At the PBE+D3(BJ) level, WZrS4 in P-6m2, no. 187 (remark: doubtful) shows a density of electronic states g(E) within roughly 0.4 eV on either side of the Fermi level of 0.183 states/eV per atom.
At the LDA level, hcp rhenium in P63/mmc, no. 194 shows a density of electronic states g(E) within roughly 0.4 eV on either side of the Fermi level of 0.836 states/eV per atom.
According to RPBE, Ta_Zr (site 3 of 4) in ZrHfN2 in P3m1, no. 156 (Ta doping level: 25%) has a density of electronic states g(E) within roughly 0.4 eV on either side of the Fermi level of 0.263 states/eV per atom.
According to PBEsol, NbTiZr2Si4 in Pm, no. 6 has a density of electronic states g(E) within roughly 0.4 eV on either side of the Fermi level of 0.427 states/eV per atom.
At the PBE level, Hf substituting for Ti (3-fold site) in Ti8C5 in R-3m (1 in 16) (remark: doubtful: the average over energy may be far from the value at the Fermi level itself, and can even change the other way) shows a density of electronic states g(E) within roughly 0.4 eV on either side of the Fermi level of 0.510 states/eV per atom.
At the r2SCAN level, P substituting for C (site 2 of 3) in Mo6C5 in C2/m (1 in 15) shows a density of electronic states g(E) within roughly 0.4 eV on either side of the Fermi level of 0.564 states/eV per atom.
According to PBE, v_Al⁰ in AlGa3N3P in P3m1, no. 156 (calculated in a cell of 32 atoms) has a density of electronic states g(E) within roughly 0.4 eV on either side of the Fermi level of 0.091 states/eV per atom.
According to PBE, Y_Hf in hafnium diboride in P-3m1, no. 164 (site fraction 1/18) has a density of electronic states g(E) within roughly 0.4 eV on either side of the Fermi level of 0.073 states/eV per atom.
At the rev-vdW-DF2 level, Nb2Ta3C5 in C2/m, no. 12 shows a density of electronic states g(E) within roughly 0.4 eV on either side of the Fermi level of 0.341 states/eV per atom.
At the LDA level, Ta_Si⁰ (site 1 of 3) in TaSiC2 in P3m1, no. 156 (calculated in a cell of 36 atoms) shows a density of electronic states g(E) within roughly 0.4 eV on either side of the Fermi level of 0.363 states/eV per atom.
At the MS2 level, Ge3C in P3m1, no. 156 shows a density of electronic states g(E) within roughly 0.4 eV on either side of the Fermi level of 0.127 states/eV per atom.
According to PBE, v_Al⁰ (4-fold site) in Al4Sr in I4/mmm, no. 139 (calculated in a cell of 25 atoms) has a density of electronic states g(E) within roughly 0.4 eV on either side of the Fermi level of 0.337 states/eV per atom.